Calculated properties

(101) surface of α-cristobalite SiO$_{2}$ with a single-silanol density of 4.9 nm⁻², ordered monolayer of the aminosilane C8H21NSi (O-H* + R-SiMe2(NMe2) → O-SiMe2R* + HNMe2, R = butyl), packing density 2.45 molecules/nm², 2 per supercell
functional: optB88-vdW on rev-vdW-DF2 geometries
remark: not checked against measurements
monolayer formation energy per molecule from the uncoated substrate and the vapor (negative values favorable): -1.30 eV

ZnGaInO$_{4}$ (space group P2/m), Va$_\text{O}$–Sn$_\text{Ga}$ pair, no cation disorder, O site with first shell of 2 Ga + 2 Zn at mean distance 1.99 Å, net spin moment 1 μB in charge state +2 and 0 μB in charge state +1
functional: r2SCAN
remark: one charge is never the lowest (negative U); the pair isn't bound at some charges; from an extrapolated curve; such barriers missed their lab check, and real ones can be far lower
Marcus electron-capture barrier, q = +2: 0.19 eV
Marcus barrier for hole capture in charge state +1: 0.15 eV